Calculated properties

r2SCAN with HSE06 band edges predicts that Y3Au2/InAlP2(001) (remark: this method failed its lab check) has an electron injection barrier of 1.00 eV and a hole injection barrier of 1.23 eV.
r2SCAN with HSE06 band edges predicts that Na on InGaAs2(001) (remark: this method failed a lab check: a barrier's change between two contacts on one III–V crystal; this method failed a lab check: a barrier's change between two nitrides or other such compounds on Si or Ge) has an electron injection barrier of -0.22 eV and a hole injection barrier of 0.73 eV.
r2SCAN with hybrid band edges gives amorphous Al0.5Hf0.5O1.27N0.32 on GaN (remark: a learned potential made the glass; this method failed a lab check: barrier for electrons) a conduction band lineup (insulator measured from the semiconductor) of 1.818 eV.
r2SCAN with HSE06 band edges gives Ir/BP(001) (remark: this method failed a lab check: a barrier's change between two contacts on one III–V crystal; this method failed a lab check: a barrier's change between two nitrides or other such compounds on Si or Ge) an electron injection barrier of 1.18 eV and a hole injection barrier of 0.77 eV.
r2SCAN+rVV10 with HSE06 band edges gives 1L-SnS supported on Td-WTe2 (remark: this method failed a lab check: a barrier's change between two contacts, against spectra) an electron injection barrier of 1.499 eV and a hole injection barrier of 0.639 eV.
r2SCAN+rVV10 with HSE06 band edges gives a film of hexagonal Ho(10-10) on cubic ZnS(100) (remark: this method failed a lab check: a barrier's change between two metals on one substrate; 4f levels left out) an electron injection barrier of 1.39 eV and a hole injection barrier of 2.01 eV.
r2SCAN with HSE06 band edges gives CaGe on Ge(001) an electron injection barrier of 0.47 eV and a hole injection barrier of 0.18 eV.
r2SCAN+rVV10 with HSE06 band edges predicts that a film of cubic RhSi(110) on orthorhombic LaYO3(100) (remark: this method failed a lab check: a barrier's change between two metals on one substrate) has an electron injection barrier of 2.52 eV and a hole injection barrier of 3.83 eV.
r2SCAN with hybrid band edges predicts that 1L-WSe2 covered by amorphous Hf0.3Si0.7O2 (remark: a learned potential made the glass; this method failed its lab check) has a conduction band lineup (insulator measured from the semiconductor) of 1.979 eV and a valence band lineup (semiconductor measured from the insulator) of 4.705 eV.
r2SCAN+rVV10 with HSE06 band edges predicts that Pbcn W2C(010) on Cmce KO(111) (remark: this method failed a lab check: a barrier's change between two metals on one substrate) has an electron injection barrier of 2.54 eV and a hole injection barrier of 1.69 eV.
r2SCAN+rVV10 with HSE06 band edges gives 1L-SnS2 supported on TiS2 (remark: this method failed a lab check: a barrier's change between two contacts, against spectra) an electron injection barrier of 0.846 eV and a hole injection barrier of 1.618 eV.
r2SCAN+rVV10 with HSE06 band edges gives a film of tetragonal FePt(001) on tetragonal Ga2AsP(001) [zincblende (100)] (remark: this method failed a lab check: a barrier's change between two metals on one substrate) an electron injection barrier of 1.40 eV and a hole injection barrier of 0.36 eV.
r2SCAN+rVV10 with HSE06 band edges predicts that a film of cubic Laves phase ZrW2(110) on orthorhombic BaB2Se6(001) (remark: this method failed a lab check: a barrier's change between two metals on one substrate) has an electron injection barrier of 0.30 eV and a hole injection barrier of 2.29 eV.
r2SCAN+rVV10 with HSE06 band edges gives a film of monoclinic TaAs2(100) on SiC(110) (F-43m) (remark: this method failed a lab check: a barrier's change between two metals on one substrate) an electron injection barrier of 0.64 eV and a hole injection barrier of 1.58 eV.
r2SCAN with hybrid band edges predicts that 4H-SiC covered by amorphous Sc0.8Si0.2O1.6 (remark: a learned potential made the glass; this method failed a lab check: barrier for electrons) has a conduction band lineup (insulator measured from the semiconductor) of 1.059 eV.
r2SCAN with HSE06 band edges predicts that ZrOs/AlGaN2(10-10) (remark: this method failed its lab check) has an electron injection barrier of 1.01 eV and a hole injection barrier of 3.18 eV.
r2SCAN with HSE06 band edges predicts that FeB4/O-terminated diamond(100) (remark: this method failed its lab check) has an electron injection barrier of 2.87 eV and a hole injection barrier of 2.43 eV.
r2SCAN+rVV10 with HSE06 band edges predicts that a film of hexagonal ZrB2(11-20) on rosiaite-type PbSb2O6(10-12) (remark: this method failed a lab check: a barrier's change between two metals on one substrate) has an electron injection barrier of 0.68 eV and a hole injection barrier of 2.53 eV.
r2SCAN with HSE06 band edges gives Zr2Pd/Ge(110) (remark: this method failed its lab check) an electron injection barrier of 0.55 eV and a hole injection barrier of 0.11 eV.
r2SCAN+rVV10 with HSE06 band edges predicts that a film of hexagonal Zr(10-10) on trigonal MgAl2C2(10-11) (remark: this method failed a lab check: a barrier's change between two metals on one substrate) has an electron injection barrier of 1.29 eV and a hole injection barrier of 1.24 eV.
r2SCAN with HSE06 band edges gives Zn/InP(100) (remark: this method failed a lab check: a barrier's change between two contacts on one III–V crystal; this method failed a lab check: a barrier's change between two nitrides or other such compounds on Si or Ge) an electron injection barrier of 0.30 eV and a hole injection barrier of 1.04 eV.
r2SCAN+rVV10 with HSE06 band edges gives Rh(001) in contact with Si-terminated La2SiO5(010) an electron injection barrier of 2.84 eV.
r2SCAN+rVV10 with HSE06 band edges predicts that a film of hexagonal TaB2(10-11) on monoclinic Al2O3(100) (remark: this method failed a lab check: a barrier's change between two metals on one substrate) has an electron injection barrier of 2.34 eV and a hole injection barrier of 4.30 eV.
r2SCAN+rVV10 with HSE06 band edges gives 1L-h-BN supported on Ag(110) an electron injection barrier of 2.261 eV and a hole injection barrier of 3.36 eV.